formula & case & method & remark & result \\
\hline
elemental silicon & Al$_{\mathrm{Si}}$-B$_{\mathrm{Si}}$ pair, charge -1, spin 1/2, about C3v symmetry, nucleus: Si with 4 Si at 2.36 to 2.37 Å, 5.75 Å from the atom with the most spin, mean of 3 alike & DD-PBE0 on HSE06 geometries & probably depends on the cell's size; the isotropic part lacks core polarization & isotropic ²⁹Si hyperfine coupling a -2.57 MHz; axial ²⁹Si hyperfine coupling b (A∥ = a + 2b) -1.45 MHz \\
gaseous Mo(nPr)F5 & - & PBE0-D3(BJ) & - & dipole moment 3.24 D; HOMO energy -8.92 eV; calculated HOMO-LUMO gap 4.39 eV; zero-point energy 279.9 kJ/mol; standard entropy at 298 K 444 J/(mol K); harmonic wavenumber of the strongest infrared band 726 cm-1 \\
OH-terminated α-cristobalite SiO$_2$(101) bearing 4.9 single Si–OH groups per square nanometer & C atom (in C12H31AlN3; bonded to 3 H and C; 1.6 Å above the adsorbate-free surface's top heavy atom; one of 3 alike) of reacted Al(NEt2)3 (turned into C12H31AlN3 (with H from the slab, on O)), coverage 0.61 per nm² & r²SCAN ΔSCF on r²SCAN+rVV10 geometries & its lab check passed, but had no case like this; other products may be lower & core-level C 1s binding energy (from the vacuum level of the adsorbate-free surface, calibrated to one measured line) 290.04 eV \\
pristine Rh(111) & Co atom (in C10H10Co2O4; bonded to 4 C, and to 3 Rh of the surface) of reacted dicobalt hexacarbonyl tert-butylacetylene (split into C10H10Co2O4 (on Rh) and 2 × CO (on Rh)), coverage 1.01 per nm² & r²SCAN ΔSCF on r²SCAN+rVV10 geometries & not checked against measurements; other products may be lower; less sure for a transition metal in a compound & core-level Co 2p3/2 binding-energy shift (relative to Co bonded to 5 C and Co in gaseous CCTBA, after adding the adsorbate-free surface's work function) -2.92 eV; initial-state part of the Co 2p3/2 shift (relative to Co bonded to 5 C and Co in gaseous CCTBA, after adding the adsorbate-free surface's work function) -0.67 eV; final-state (screening) part of the Co 2p3/2 shift (relative to Co bonded to 5 C and Co in gaseous CCTBA, after adding the adsorbate-free surface's work function) -2.25 eV \\
indium monophosphide & point defect Si$_{\mathrm{In}}$, charge +1 & DFT-r2SCAN & - & Bader charge of P (mean over 4 atoms 2.3 Å from the defect's centre) -1.03 e; Bader charge of In (mean over 11 atoms 4.1 Å from the defect's centre) 0.83 e \\
bare a-Al$_2$O$_3$ & surface Al atom (bonded to 4 O, and to O of the adsorbate; 2.4 Å below the adsorbate-free surface's top heavy atom) beside intact adsorbed H2O, coverage 0.90 per nm² & PBEsol ΔSCF on r²SCAN+rVV10 geometries & one small patch, and a learned potential made the glass; its calibration, in a metal, may not carry over; at best metastable, as a reacted form is lower & core-level Al 2p3/2 binding energy (from the vacuum level of the adsorbate-free surface, calibrated to one measured line) 80.12 eV \\
two-atom system of uncharged Fe and Rb in free space & lowest electronic state found, spin-unrestricted & scalar-relativistic Hartree-Fock & unlike r2SCAN's & net number of unpaired spins (0.35 Å apart) 5; net number of unpaired spins (1.3 Å apart) 3; net number of unpaired spins (1.4 Å apart) 3; net number of unpaired spins (1.5 Å apart) 3; net number of unpaired spins (1.6 Å apart) 3; net number of unpaired spins (2.2 Å apart) 5 \\
reaction NiCp(NO)(g) + 4 SiH3Cl(g) → NiSi2(s) + 1/3 CpH(g) + 2 SiCl2(g) + 2/3 C2H2(g) + HCN(g) + CO(g) + 19/3 H2(g) & - & rev-vdW-DF2 & this method missed its lab check, putting depositions too far uphill & electronic reaction energy 2.96 eV; reaction free energy with each gas at 1 bar (200 °C) -1.52 eV; reaction free energy with each gas at 1 bar (300 °C) -2.34 eV; reaction free energy with each gas at 1 bar (400 °C) -3.17 eV \\